DFT results

## I loss from MoI₃* to give MoI₂* and I* on the Si-terminated (101̄1) facet of hexagonal-phase MoSi₂
r2SCAN+rVV10//rev-vdW-DF2 results
remark: this method puts whole depositions too far uphill; the surface itself rearranges
reaction energy relative to isolated adsorbed species, without coadsorbate interactions: -0.45 eV

## reaction AlH(Me-amd)* → Al(Me-amd)* + H* on Cu(111), Me-amd: N,N'-dimethylacetamidinate
RPBE//rev-vdW-DF2 results
remark: this method puts whole depositions too far uphill
reaction energy relative to isolated adsorbed species, without coadsorbate interactions: -0.20 eV

## a-SiO₂ (4.1 OH/nm²), reaction O-H* + O-B(OiPr)2* → (O)2B(OiPr)* + iPrOH (later ligand exchange; following O-H* + B(OiPr)3 → O-B(OiPr)2* + iPrOH; the grafted B is bonded to one O of the surface), A_cell = 1.45 nm²
rev-vdW-DF2//r2SCAN+rVV10 results
remark: not checked against measurements; one patch of a glass that a learned potential made
energy of reaction including desorption of the gaseous product: 1.03 eV
reaction energy to the infinitely separated products, at the most favorable site found: 1.01 eV
surface reaction energy before desorption of the gaseous product: 0.61 eV
energy of desorption of the volatile reaction product: 0.43 eV

## reaction CoCp(CO)2* + O* → Co(CO)2* + cyclo[CH(O)CHCHCHCH]* on Co(0001)
rev-vdW-DF2 results
remark: this method puts whole depositions too far uphill
reaction energy relative to isolated adsorbed species, without coadsorbate interactions: 1.07 eV

## the reaction Cu(hfac)* → Cu(CF3C(O)CC(CF3)O)* + H* on Al/Cu-terminated θ-CuAl2(101), hfac: hexafluoroacetylacetonate
r2SCAN+rVV10//rev-vdW-DF2 results
remark: this method puts whole depositions too far uphill
reaction energy relative to isolated adsorbed species, without coadsorbate interactions: 0.45 eV

## reaction Al(CH3CH(CH2)CH3)2(dmap)* → Al(CH3CH(CH2)CH3)2* + dmap* on Al/Cu-terminated η2-CuAl(001) (axes b < c < a), dmap: 1-dimethylamino-2-propoxide
RPBE//rev-vdW-DF2 results
remark: this method puts whole depositions too far uphill
reaction energy relative to isolated adsorbed species, without coadsorbate interactions: 0.22 eV

## decomposition of surface-bound Al(CH₃CH(CH₂)CH₃)(C5H5) into adsorbed Al(CH₃CH(CH₂)CH₃) and cyclopentadienyl fragments on the (110) face of RuAl terminated by aluminum and ruthenium
optB88-vdW//rev-vdW-DF2 results
remark: this method puts whole depositions too far uphill; an adsorbate's ring lies on the surface, and has nearly left its metal
reaction energy relative to isolated adsorbed species, without coadsorbate interactions: -0.36 eV

## reaction cyclo[C(CH₃)(SiH₃)CHCHCHCH]* → cyclo[C(CH₃)(SiH₂)CHCHCHCH]* + H* on Si-terminated ZrSi₂(021) (axes c < a < b)
optB88-vdW//rev-vdW-DF2 results
remark: not checked against measurements
reaction energy relative to isolated adsorbed species, without coadsorbate interactions: -0.91 eV

## Si(111) whose top-layer Si atoms each carry one F, etch step (*Si)2SiF2 + Br(g) → (*Si)SiBrF2 + *Si• (Br• breaking the Si-Si back bond; once the site has reacted with 1 F2), 1.15 nm² slab cell
HSE06-D3(BJ)//r2SCAN+rVV10 with a ωB97M-V cluster correction results
remark: not checked against measurements; an adsorbed atom starts beneath the surface; the path was followed in a higher electronic state; without the halogen atom's spin-orbit coupling
ΔE_rxn (separated reactants → product): -1.52 eV

## BF₂* → BF* + F* on Pt(111)
RPBE//rev-vdW-DF2 results
remark: not checked against measurements
reaction energy relative to isolated adsorbed species, without coadsorbate interactions: 1.16 eV

## reaction SiH3Cl* → SiH3* + Cl* on Si-terminated MnP-type RhSi(011) (axes b < a < c) precovered with 4.4 CH2CHCH2 per nm², slab cell with a surface area of 1.58 nm²
RPBE//rev-vdW-DF2 results
remark: not checked against measurements; an adsorbed state may be short-lived; the layer rearranges into a higher form than its reference, and a lower one may exist
reaction energy relative to isolated adsorbed species, without coadsorbate interactions: 1.03 eV

## surface reaction Rh(CH₂CHCH₂)₃(ads) + H(ads) → Rh(CH₂CHCH₂)₂(ads) + CH₃CHCH₂(ads) on Rh(111)
RPBE//rev-vdW-DF2 results
remark: this method puts whole depositions too far uphill
reaction energy relative to isolated adsorbed species, without coadsorbate interactions: -1.69 eV